Ca$_{2}$YSe$_{3}$ in P$\bar{3}$m1 by MACE-MPA-0 (machine-learned potential) => lowest optical phonon at the zone centre (negative if imaginary) 85.18 cm⁻¹
Cs$_{2}$NaVClF$_{5}$ in I4mm, ferromagnetic (101) sheets with alternating magnetization by DFT-PBEsol => largest spin moment on one atom 1.778 μB, energy relative to the ferromagnetic start -2.04 meV per V atom
RbKBrI in P4/mmm by DFT-PBEsol => elastic Debye temperature 133.6 K
K$_{2}$FeRuO$_{6}$ in R3m, ε = -1.5% along [0001], all other strain components zero by DFT-PBEsol => magnetic moment 0.13 μB per atom
TiNb$_{2}$PtCu$_{6}$ in P4mm by DFT-r2SCAN => density 9.830 g/cm³, mean distance to the nearest neighbour 2.573 Å, lattice constant a 2.768 Å, lattice constant c 17.86 Å, mean distance from the Pt site to its 14 nearest neighbours 2.833 Å
Pb$_{2}$HgZnSe$_{4}$ in Pmmm by DFT (LDA) => density of states within about 0.2 eV of the Fermi level 0.332 states/eV per atom
Cs$_{2}$CaMn$_{2}$Te$_{4}$ in C2/m, +2.4% (010) biaxial strain, out-of-plane dimension fixed by DFT-r2SCAN => largest spin moment on one atom 4.329 μB, energy relative to the unstrained cell 5.729 meV/atom, mean in-plane stress, positive in tension 0.997 GPa
Rb$_{3}$K$_{2}$LiBi$_{2}$ in R$\bar{3}$m by DFT-HSE06 => calculated smallest direct gap 0.779 eV, hole mass (harmonic mean over directions) 0.965 m_e, shear modulus (Hill average) 5.33 GPa, Young's modulus (Hill average) 13.87 GPa, elastic constant C11 24.88 GPa, elastic constant C12 8.73 GPa
MgCd$_{2}$Te$_{3}$ in C2, shear strain of +3% between the [100] and [010] directions by TASK => hole mass (harmonic mean over directions) 0.428 m_e
Ta$_{2}$WS$_{2}$Se$_{4}$ in P3m1 by PET-OMat-S (machine-learned potential) (remark: doubtful: it includes the strain energy of another functional's geometry) => formation energy -0.76 eV per atom
LiNbPt$_{2}$ in P4/mmm by DFT-PBEsol => volume 14.2 Å³ per atom
Mo$_{2}$Ta$_{2}$S$_{5}$Se$_{3}$ in P3m1, P = 3 GPa by HSE06+D3(BJ) => calculated band gap 0.00 eV
B$_{2}$SbAs in Cm, +3% uniaxial strain parallel to [100] by DFT-HSE06 => longest distance from As to its first shell of neighbours 2.208 Å, mean transverse strain -0.429 %
Pt$_{4}$Cu$_{3}$ in R3 by HSE12s => density of states within about 0.2 eV of the Fermi level 0.430 states/eV per atom
NiZrGeAs in P4/nmm, shear strain of +2.25% between the [110] and [001] directions by DFT (LDA) => density of states within about 0.2 eV of the Fermi level 0.806 states/eV per atom, largest spin moment on one atom 0.000 μB
Nb$_{2}$TaVGe$_{4}$Sb$_{4}$ in I4mm by PET-OMat-S (machine-learned potential) => formation energy -0.25 eV per atom
Cd$_{4}$HgSe$_{5}$ in I$\bar{4}$ by Stillinger-Weber (force field) (remark: without LO-TO splitting) => highest zone-center phonon 254 cm⁻¹
C$_{3}$H$_{5}$NO$_{2}$ in P$\bar{1}$ by rVV10 => formation energy -0.50 eV per atom
V$_{5}$Ni in P6$_{3}$/mmc, shear strain of +5.4% between the [1$\bar{1}$00] and [0001] directions by DFT-PBEsol => density of states within about 0.4 eV of the Fermi level 1.188 states/eV per atom, energy relative to the unstrained cell 8.236 meV/atom, shear stress 3.863 GPa
Sn3S4Te2 in P3m1, -1% biaxial strain in the (0001) plane by r2SCAN+D3(BJ) => lattice constant a 3.757 Å, lattice constant c 18.95 Å, density 5.301 g/cm³, mean distance to the nearest neighbour 2.665 Å, shortest distance from Te to its first shell of neighbours 2.882 Å, longest distance from Te to its first shell of neighbours 2.891 Å
MgHg$_{2}$Zn$_{2}$Te$_{5}$ in C222 by DFT-PBEsol (remark: doubtful: it relaxed to a cell whose proportions differ from the given one's by over 8%) => volume 31.6 Å³ per atom
Zr$_{2}$Nb$_{2}$CN in P3m1 by DFT-PBEsol => volume 14.8 Å³ per atom
GeSbTe$_{3}$ in R3m, (0001) in-plane biaxial strain of +3% by r2SCAN+rVV10 => density of states within about 0.2 eV of the Fermi level 0.642 states/eV per atom, mean in-plane stress, positive in tension 1.929 GPa
LaCu$_{3}$Al$_{2}$ in P6/mmm by DFT-PBEsol => volume 16.5 Å³ per atom